{"formula": "Ra3AsBr3", "sg": "#221", "xc": "r2SCAN+rVV10", "d_NN(Ra–As) [Å]": 3.39, "d_NN(Ra–Br) [Å]": 3.39}
{"formula": "LaHf2Fe9", "sg": "#166", "xc": "DFT (r2SCAN)", "3d-projected electron count per Fe site in the occupied bands": 6.7, "mean energy of the filled iron 3d states measured from the Fermi level [eV]": -2.42}
{"formula": "BaMg2Sn2", "sg": "#129", "xc": "DFT (r2SCAN)", "average volume per atom [A^3/atom]": 29.4}
{"formula": "Rb3UNp3S8", "sg": "#166", "xc": "r2SCAN+rVV10", "effective mass of electrons in the (001) plane [mₑ]": 6.0}
{"formula": "Ag2NiPdO4", "sg": "P2/m", "xc": "r2SCAN+U", "largest on-site spin moment (sphere-integrated) [Bohr magnetons]": 1.67}
{"formula": "CsAg2BiS3", "sg": "#14", "xc": "hybrid DFT (HSE06)", "calculated min. direct gap [eV]": 1.82, "calculated band gap with SOC [eV]": 1.25, "calculated lowest direct bandgap including spin-orbit interaction [eV]": 1.34}
{"formula": "Ca3ThPu2N6", "sg": "C2/m", "xc": "DFT (r2SCAN)", "magnetisation μ_0M [T]": 0.49}
{"formula": "α-MgPd3", "xc": "DFT (r2SCAN)", "real part of the dielectric function at 633 nm": -8.3, "absorptive part ε_2 of the complex permittivity for 633 nm light": 20}
{"formula": "RhPd8Zn2", "sg": "#12", "xc": "DFT (r2SCAN)", "Rh 4d projected DOS at the Fermi level (states/eV per Rh atom)": 2.00, "Pd 4d projected DOS at the Fermi level (states/eV per Pd atom)": 0.94, "Zn 3d projected DOS at the Fermi level (states/eV per Zn atom)": 0.011}
{"formula": "Sc2FeRh5B2", "sg": "#127", "xc": "DFT (r2SCAN)", "volume-specific absorption cross-section σ_abs/V of a small sphere in H₂O (400–700 nm) [μm²/μm³]": 11, "volume-specific absorption cross-section σ_abs/V of a small sphere in H₂O (700–1350 nm) [μm²/μm³]": 3.8}
{"formula": "KCeP4O12", "sg": "#4", "xc": "r2SCAN+U", "single-crystal elastic constant C44 [GPa]": 26.9, "single-crystal elastic constant C55 [GPa]": 47.5, "single-crystal elastic constant C66 [GPa]": 37.8, "single-crystal elastic constant C15 [GPa]": -6.2, "single-crystal elastic constant C25 [GPa]": -9.4, "single-crystal elastic constant C35 [GPa]": -0.5}
{"formula": "FeGa2SeS3", "sg": "#1", "xc": "DFT (r2SCAN)", "single-crystal elastic constant C45 [GPa]": -0.4, "single-crystal elastic constant C46 [GPa]": -0.2, "single-crystal elastic constant C56 [GPa]": 0.6}
{"formula": "TaW3", "sg": "#65", "xc": "DFT (r2SCAN)", "colour parameter L*": 79, "a*": 2, "b*": 3, "C* (CIELAB color)": 4}
{"formula": "C6H6Au2N4Sn", "sg": "C2/c", "xc": "r2SCAN+rVV10", "main component V_zz of the EFG tensor at Sn [×10²¹ V/m²]": -68.1, "Sn quadrupolar asymmetry parameter η_Q": 0.03}
{"formula": "CuSb3(PO4)6", "sg": "#146", "xc": "r2SCAN shifted to the HSE06 gap", "direct optical absorption onset E_onset at 1 μm⁻¹ [eV]": 3.00, "calculated energy difference ΔE (absorption onset minus band gap) [eV]": 0.03, "direct optical absorption onset E_onset at 10 μm⁻¹ [eV]": 3.04, "direct absorption coefficient at 589 nm [per μm]": 0.00, "ideal solar cell efficiency η (thickness L = 0.5 μm, direct absorption) [%]": 4.5}
{"formula": "HgP2", "sg": "#33", "xc": "DFT (r2SCAN)", "calculated V(∂E_g^dir/∂V) [eV]": -3.84, "bulk modulus B [GPa]": 62.4}